the study of doping limits (r2SCAN, against HSE06's band edges) run on double perovskite Ba2MgMoO6 finished: p-type doping limit above the valence-band top = 1.14 eV, n-type doping limit below the conduction-band bottom = -0.733 eV
the study of doping limits (r2SCAN+rVV10, against HSE06's band edges) run on HgCdTeSe [#9] finished: p-type doping limit above the valence-band top = -0.27 eV, n-type doping limit below the conduction-band bottom = -0.55 eV, lower doping limit = -0.55 eV
the study of doping limits (r2SCAN+rVV10, against HSE06's band edges) run on ZnSnF4 [P-1] finished: p-type doping limit above the valence-band top = 1.44 eV
the study of doping limits (r2SCAN+rVV10, against HSE06's band edges) run on InGeSe3 [#148] finished: p-type doping limit above the valence-band top = 0.10 eV, n-type doping limit below the conduction-band bottom = -0.42 eV